DFT results

Compound & Case & Functional & Wiberg bond order from Hg to ammonia \\
\hline
[Hg(NH$_{3}$)$_{6}$]²⁺ complex in water & octahedral, S = 0 & ωB97M-V/SMD//B3LYP-D4 with no outer waters & 0.14 \\